At the DFT-HSE06 level, Rh₃SmB [Pm3̄m] shows a N(E) within ~0.4 eV of E_F of 0.934 states/eV per atom, a spin polarisation in the vicinity of the Fermi level of 90.04 % and a largest on-site spin moment of 5.253 μB. At the r2SCAN-L level, Ca2IrAgN [P4/mmm] shows a N(E) within ~0.4 eV of E_F of 0.380 states/eV per atom. According to DFT-PBEsol, Ti₂HfC₃ [P3̄m1] has a N(E) within ~0.4 eV of E_F of 0.141 states/eV per atom, a Hill shear modulus of 76.97 GPa, a modulus of elasticity (Hill average) of 204.6 GPa, an elastic modulus C11 of 258.7 GPa, an elastic modulus C12 of 210.9 GPa and an elastic modulus C13 of 85.44 GPa. According to BEEF-vdW, Cu4Ag [C2/m] has a N(E) within ~0.4 eV of E_F of 0.303 states/eV per atom. According to r2SCAN+SOC, Cu₂MgCa₃ [P4/mmm] has a N(E) within ~0.4 eV of E_F of 0.698 states/eV per atom. According to SG4, Sn₄Pd₃ [C2/m] has a N(E) within ~0.4 eV of E_F of 0.367 states/eV per atom. At the DFT-PBEsol level, InScLa₂N [P4/mmm] shows a N(E) within ~0.4 eV of E_F of 0.765 states/eV per atom and an ω_max(Γ) of the simulation cell of 380.0 cm⁻¹. At the DFT (LDA) level, Ga₂In₂N₃Sb [Pm] shows a N(E) within ~0.4 eV of E_F of 0.137 states/eV per atom. At the DFT-r2SCAN level, ordered Ta₀.₂₅Nb₀.₇₅Ru [Imm2] shows a N(E) within ~0.4 eV of E_F of 0.874 states/eV per atom, an ω_max(Γ) of the simulation cell of 238.2 cm⁻¹ and a mixing enthalpy with respect to Cmmm TaRu and Cmmm NbRu of 0.547 meV per atom. At the rVV10 level, ordered Ta₁.₅Nb₀.₅W₃Ni [Immm] shows a N(E) within ~0.4 eV of E_F of 0.832 states/eV per atom. At the OFR2 level, Ga₂In₂NP₂As [Pmm2] shows a N(E) within ~0.4 eV of E_F of 0.037 states/eV per atom and a mixing enthalpy with respect to Pmm2 In₄NP₂As and Pmm2 Ga₄NP₂As of 44.83 meV per atom. At the rVV10 level, Ti2PSe2 [C2/m] shows a N(E) within ~0.4 eV of E_F of 0.422 states/eV per atom. At the DFT (LDA) level, Pt₂Co₂Y₄BC [I4/mmm] shows a N(E) within ~0.4 eV of E_F of 0.611 states/eV per atom. According to WC, Al₄Ti₂Lu [I4/mmm] has a N(E) within ~0.4 eV of E_F of 0.917 states/eV per atom. At the DFT-PBEsol level, Ir₆FeNb [P6̄m2] (remark: not the ground state) shows a N(E) within ~0.4 eV of E_F of 0.769 states/eV per atom, a spin polarisation in the vicinity of the Fermi level of 24.95 %, a Hill shear modulus of 170.6 GPa, a modulus of elasticity (Hill average) of 435.8 GPa, an ω_max(Γ) of the simulation cell of 228.5 cm⁻¹ and a largest on-site spin moment of 2.529 μB. According to DFT-HSE06, Cd3Hg3S2Se4 [P-3m1] (on the lattice of Cd3Sn3S2Se4) has a N(E) within ~0.4 eV of E_F of 0.271 states/eV per atom. At the HISS+SOC level, CuPb2As3 [Cc] shows a N(E) within ~0.4 eV of E_F of 0.095 states/eV per atom. At the DFT-PBEsol level, Hg₇Se₄Te₃ [R3m] (remark: doubtful) shows a N(E) within ~0.4 eV of E_F of 0.431 states/eV per atom. At the DFT-r2SCAN level, Ru₆Mo₂CrSi₃ [Immm] (remark: doubtful: it relaxed to a cell whose proportions differ from the given one's by over 8%) shows a N(E) within ~0.4 eV of E_F of 0.699 states/eV per atom, a spin polarisation in the vicinity of the Fermi level of 34.29 % and a largest on-site spin moment of 2.560 μB. According to HSE12, ordered WIn₀.₅Ga₀.₅O₄ [Imm2] (pressure: 4.5 GPa) has a N(E) within ~0.4 eV of E_F of 0.203 states/eV per atom. According to DFT (LDA), B2 NiAl [Pm-3m] has a N(E) within ~0.4 eV of E_F of 0.422 states/eV per atom. At the DFT-PBEsol level, BiCo₄In₄Sb₃ [P4̄3m] (+2% axial strain in the [110] direction) shows a N(E) within ~0.4 eV of E_F of 0.754 states/eV per atom, an E(ε) − E(0) of 2.487 meV per atom and a uniaxial stress σ (positive in tension) of 2.055 GPa. At the DFT-HSE06 level, Pd₄Ru₂Sc₃Zr₃ [I4/mmm] ((110) plane strained biaxially by -1.6%) shows a N(E) within ~0.4 eV of E_F of 0.491 states/eV per atom, an E(ε) − E(0) of 7.943 meV per atom and an average of the two in-plane principal stresses (tension taken as positive) of -4.551 GPa. According to DFT-PBEsol, BaCa3Pb8 [R32] has a N(E) within ~0.4 eV of E_F of 0.475 states/eV per atom. At the DFT (LDA) level, MgP [P6̄2m] shows a N(E) within ~0.4 eV of E_F of 0.206 states/eV per atom. According to r2SCAN+SOC, Zn₃AuLa₂ [Pmm2] has a N(E) within ~0.4 eV of E_F of 0.774 states/eV per atom. At the DFT-r2SCAN level, NbCa₅O₆ [C2/m] (+1.2% axial strain in the [100] direction) shows a N(E) within ~0.4 eV of E_F of 0.510 states/eV per atom, an E(ε) − E(0) of 1.117 meV per atom and a uniaxial stress σ (positive in tension) of 2.282 GPa. According to LAK, ordered LaW₂Si₀.₅Ge₁.₅C [I4mm] has a N(E) within ~0.4 eV of E_F of 0.361 states/eV per atom. At the vdW-DF level, Ti₃W₆AlTa₂ [Imm2] shows a N(E) within ~0.4 eV of E_F of 0.933 states/eV per atom. According to DFT-HSE06, chromium diselenide [Pa3̄] (fixed CrS₂ cell) has a N(E) within ~0.4 eV of E_F of 0.123 states/eV per atom, a spin polarisation in the vicinity of the Fermi level of 12.88 % and a largest on-site spin moment of 2.643 μB. At the DFT-PBEsol level, Pd₃Ni₃Ti₂ [C222] (remark: doubtful: it relaxed to a cell whose proportions differ from the given one's by over 8%) shows a N(E) within ~0.4 eV of E_F of 0.908 states/eV per atom, a Hill shear modulus of 85.07 GPa, a modulus of elasticity (Hill average) of 224.3 GPa, an ω_max(Γ) of the simulation cell of 267.7 cm⁻¹, a mixing enthalpy with respect to I4/mmm TiPd₃ and I4/mmm TiNi₃ of 39.81 meV per atom and a Voigt-Reuss-Hill Poisson ratio ν_VRH of 0.318. At the DFT-PBEsol level, AgCrSe₄ [P2/m] shows a N(E) within ~0.4 eV of E_F of 0.367 states/eV per atom, a Hill shear modulus of 25.18 GPa, a modulus of elasticity (Hill average) of 63.26 GPa, an ω_max(Γ) of the simulation cell of 285.8 cm⁻¹, a largest on-site spin moment of 2.539 μB and a Voigt-Reuss-Hill Poisson ratio ν_VRH of 0.256.